Simulation summary

crystal; space group; case; theory; remark; lattice constant c [Å]; density [g/cm³]; mean distance to the nearest neighbour [Å]; shortest distance from O to its first shell of neighbours [Å]; longest distance from O to its first shell of neighbours [Å]; strain normal to the (001) plane [%]
TiSiO4; I-4; -1.5% biaxial strain in the (001) plane; PBEsol; doubtful: the cell's symmetry or starting geometry may have kept it from a lower structure; 8.067; 1.908; 1.648; 1.619; 1.790; 2.252